Simulation summary

formula  space group  system  method  remark  result
Cs2La2SSe3  P3m1  -  r²SCAN  -  electron effective mass m* 0.63 m_e
Mg2CdN2  I4/mmm  on the lattice of Mg2ZnN2  revTPSS  -  average DOS within approximately ±0.2 eV of the Fermi level 0.167 states/eV per atom
ordered Mg0.5Cd0.5Te  No. 38  -  HSE06  -  calculated band gap 2.19 eV
intermetallic ZnYSn2  No. 123  constrained to the MgYSn2 lattice  LDA  -  average DOS within approximately ±0.2 eV of the Fermi level 0.430 states/eV per atom; average Fermi velocity 7.345 10⁵ m/s
yttrium hafnium phosphide Y2HfP3  No. 139  -  r²SCAN  doubtful: two programs disagree under PBEsol  ΔH_f -1.69 eV atom⁻¹
ordered Sr0.75Ca0.25Cl2  No. 139  -  SOGGA  -  calculated band gap 5.06 eV
intermetallic Mg6RuIn2  No. 189  -  HSE06  -  average DOS within approximately ±0.2 eV of the Fermi level 0.361 states/eV per atom
Cu2SiS2Se  No. 44  -  LAK  -  calculated band gap 0.63 eV
InGaP2  P3m1  at 0.5 GPa  r²SCAN  -  mean atomic volume 22.8 Å^3/atom
magnesium zinc silicide MgZnSi  No. 216  -  GGA-PBEsol  -  intrinsic resistivity at 300 K 17.4 uOhm cm
intermetallic FeRu3Al4  No. 123  constrained to the FeNi3Al4 lattice  HSE06  doubtful; without LO-TO splitting  top zone-centre optical mode 459 cm⁻¹
AlB7P8  No. 156  -  GGA-PBEsol  -  empirical-model Hv 19.16 GPa; longitudinal wave velocity of the polycrystalline aggregate 10.52 km/s; aggregate shear-wave velocity V_S 6.626 km/s; Θ_D (elastic) 933.5 K